Mg2CdZnS4 (Pm); PET-OMat-S (machine-learned potential); Hill-averaged shear modulus G_H: 21.43 GPa; E_VRH: 57.08 GPa
TiMoH (Cm), -2.4% biaxial strain parallel to (100), zero out-of-plane strain; DFT-PBE; theoretical band gap E_g: 0.00 eV